{"formula": "TaZr2Mo5", "sg": "I4/mmm", "xc": "rMS-RPBEl", "density of states within about 0.2 eV of the Fermi level [states/eV per atom]": 0.870}
{"formula": "IrNiCu", "sg": "I4mm", "xc": "r²SCAN", "density of states within about 0.2 eV of the Fermi level [states/eV per atom]": 1.228, "mean Fermi velocity [10⁵ m/s]": 2.725}